DFT results

Task: estimate the r²SCAN+rVV10 result for triclinic Mg5TeO6(TeO3)2 in P1.
Answer: B_0 46 GPa

Task: estimate the DFT-r2SCAN result for GdIrSi in Pnma.
Answer: B_0 141 GPa

Q: What does r²SCAN+rVV10 give for NaCuMn2O6 in P63/mcm?
A: The B_0 is 75 GPa.

Task: estimate the DFT-r2SCAN result for orthorhombic NbVP in Pnma.
Answer: B_0 227 GPa